DFT results

formula & space group & system & experiment & functional & remark & result \\
\hline
Al₄GaP₄As & Cm, #8 & (0 1 0) face, t_film = 5.8 Å & - & WC & - & calculated band gap 0.36 eV \\
Co2PtAl3 & P2/m & - & - & PET-OMat-S (machine-learned potential) & - & mean atomic volume 12.7 A^3/atom \\
α-Ti & P63/mmc & Sr substituting for Ti, 3.12% Sr & - & HSEsol & - & D(E) averaged from about 0.4 eV below to about 0.4 eV above E_F 0.682 states/eV per atom \\
Nb₂Ta₂Ti & C2/m, #12 & - & - & SG4 & - & D(E) averaged from about 0.2 eV below to about 0.2 eV above E_F 1.543 states/eV per atom \\
Zn₄RhIrSi₂ & P-6m2, #187 & (11-20) face, t_film = 4.0 Å & - & DFT (PBEsol) & - & specific surface energy 1.68 J/m2 \\
Sr3Cu2AgZn3 & P-62c & - & - & BEEF-vdW & doubtful: it includes the strain energy of another functional's geometry & energy of mixing ΔE_mix (reference states: SrAgZn and SrCuZn, both in space group P-62m) -0.288 meV/atom \\
Al4Sb3P & Imma & - & - & hybrid DFT (HSE06) & - & calculated band gap 1.31 eV \\
Bi₂ScS₄Cl & C2/m, #12 & - & - & PET-OMat-S (machine-learned potential) & - & ΔE_f -0.98 eV atom⁻¹ \\
PtCu4Ga & P-3m1 & (10-10) surface, 7.2 Å film & - & DFT (PBEsol) & - & WF 4.93 eV \\
Y₈GeSe₃S₃ & R-3m, #166 & neutral C interstitial, 30-atom simulation cell, with respect to the elemental phases & - & DFT (r2SCAN) & - & formation energy -1.28 eV \\
Nb5W4Mo & P4/mmm & - & - & hybrid DFT (HSE06) & - & calculated band gap 0.00 eV \\
TiV2Sb & P42/mmc & neutral V-on-Ti antisite, 32-atom cell, from the pure elements & - & hybrid DFT (HSE06) & doubtful: it includes the strain energy of another functional's geometry & formation energy -0.13 eV \\
BaO₆Cl₂ & Fdd2, #43 & - & BaO6Cl2 (phase not stated): formation enthalpy -755 kJ/mol & DFT (r2SCAN) & - & ΔE_f -0.87 eV atom⁻¹ \\
Ti2SiGe3 & C222 & Al substituting for Si, 1 in 6 & - & hybrid DFT (HSE06) & - & D(E) averaged from about 0.4 eV below to about 0.4 eV above E_F 0.305 states/eV per atom \\
zinc-blende BeS & F-43m & - & a = 4.865 Å (sphalerite, 298 K) & DFT (r2SCAN) & - & lattice parameter a 4.873 Å \\
ZrTl₂Se₃ & P2₁/m, #11 & (0 1 0) face, t_film = 6.0 Å & - & DFT (r2SCAN) & - & calculated smallest valence-to-conduction band gap at the same k-point 1.627 eV \\
Cs2AuBi & Cmcm & neutral Bi vacancy, 32-atom cell & - & DFT (LDA) & doubtful & net magnetic moment of the simulation cell (spin only) 0.000 Bohr magnetons; maximum site-projected spin moment 0.000 Bohr magnetons \\
Ti₃NbO₈ & Immm, #71 & neutral Ti monovacancy (site 2 of 2), supercell of 36 atoms & - & DFT (r2SCAN) & - & D(E) averaged from about 0.4 eV below to about 0.4 eV above E_F 0.263 states/eV per atom \\
NiAgAl3 & I4mm & In substituting for Al (next to 4 Ag and 8 Al), 1 in 15 & - & DFT (r2SCAN) & - & lattice parameter a 2.809 Å; c 18.87 Å; ⟨d⟩ from the doped site to its 12 NNs 2.961 Å; relative variation of the volume per atom 2.533 % \\
Al₂La₃ & P4/mbm, #127 & - & - & hybrid DFT (HSE06) & - & ΔE_f -0.35 eV atom⁻¹ \\
In₃Au₃S₃TeSe₂ & Cm, #8 & - & - & DFT (PBEsol) & - & average distance from Te to its 4 nearest neighbors 2.645 Å; average distance from Se to its 4 nearest neighbors 2.505 Å \\
Ru₂SnPbO₆ & R3, #146 & vanadium substituting for Ru (site 1 of 2), 1 out of 6 & - & r2SCAN+rVV10 & - & substitution energy -4.58 eV \\
HfS3 & P21/m & Co substituting for Hf, 1 in 8 & - & rVV10 & - & net magnetic moment of the simulation cell (spin only) 0.976 Bohr magnetons; maximum site-projected spin moment 0.485 Bohr magnetons \\
Ta₂FeS₆ & Cm, #8 & - & - & rVV10 & - & CBM effective mass 1.33 mₑ \\
Mn6BGe2 & P-62m & neutral Mn vacancy (14-fold site), 27-atom cell, from the pure elements & - & DFT (LDA) & doubtful: it includes the strain energy of another functional's geometry & formation energy 2.27 eV \\
MoTaS₃Te & P2/m, #10 & Sb substituting for Mo, 1 out of 4 & - & HISS & - & D(E) averaged from about 0.4 eV below to about 0.4 eV above E_F 0.240 states/eV per atom \\
RhZrHf₄ & P4/mmm, #123 & (1 1 0) face, t_film = 6.8 Å & - & rMS-RPBEl & - & D(E) averaged from about 0.2 eV below to about 0.2 eV above E_F 1.196 states/eV per atom \\
IrF₃ & R-3c, #167 & (10-10) face, t_film = 5.7 Å & - & hybrid DFT (HSE06) & - & electron affinity χ 5.38 eV \\
Ta₄Se₉S₃ & Pm, #6 & - & - & PET-OMat-S (machine-learned potential) & doubtful: it includes the strain energy of another functional's geometry & energy of mixing ΔE_mix (reference states: TaSe₃ and TaS₃, both in space group P21/m) 5.268 meV/atom \\
Sr2HfZrO6 & I4/m & - & - & MACE-MPA-0 (machine-learned potential) & - & frequency of the highest optical mode at Γ in the computed cell 775.0 cm-1 \\
Co5Cu3Al2 & Pm & - & - & DFT (r2SCAN) & doubtful & energy of mixing ΔE_mix (reference states: Cu₄Al and Co₄Al, both in space group R-3m) 88.26 meV/atom \\
3C-Ag & - & (3 1 1) face, t_film = 12.2 Å & Ag (Fm-3m): work function 4.74 eV & mBEEF & - & WF 4.21 eV \\